Compound & Space group & Functional & Remark & Result \\
\hline
YAgAu2 & Pmmn & r2SCAN & - & Im ε$_{inter}$ at ħω = 0.5 eV 75; Im ε$_{inter}$ at ħω = 0.75 eV 47; Im ε$_{inter}$ at ħω = 1 eV 40; Im ε$_{inter}$ at ħω = 1.25 eV 33; Im ε$_{inter}$ at ħω = 1.5 eV 22; Im ε$_{inter}$ at ħω = 2 eV 11 \\
Sn$_{4}$Cu$_{3}$MgCa$_{2}$ & P$\bar{4}$m2, No. 115 & r2SCAN & metallic, and in good metals electrons carry most of the heat & bulk/shear modulus ratio 2.52; speed of sound (longitudinal) 4.09 km s⁻¹; shear-wave speed c$_{s}$ 2.09 km s⁻¹; average elastic wave velocity v$_{m}$ 2.34 km s⁻¹; Debye temperature T$_{D}$ 248 K; minimum lattice contribution to the thermal conductivity 0.58 W/m·K \\